DFT results

## ordered Sr0.5Ca1.5SnO4 [Pm]
hybrid DFT (HSE06) results
lowest q = 0 optical phonon frequency ν_opt (minus sign if imaginary): 103.3 cm⁻¹

## CaRuRhAs2 [I-4m2]
optB88-vdW results
lowest q = 0 optical phonon frequency ν_opt (minus sign if imaginary): 118.4 cm⁻¹